Formula & Symmetry & Functional & Lowest zone-center optical phonon frequency (negative if imaginary) [cm⁻¹] \\
\hline
In2GaAsP2 & I-4m2 & DFT-LDA & 53.63 \\